Simulation summary

Calculations on Mo replacing Si in 3C-silicon carbide (q = +2) with HSE06 (partly with r2SCAN force constants) + T-matrix (remark: not checked against measurements; the defect's scattering is probably a little low; a charged defect's resonance can depend on the cell's size; from a small supercell, whose images affect the defect strongly) yield a ν_res, lowest resonant scattering frequency of phonons, sharp or broad, from phase shifts of 5.7 THz.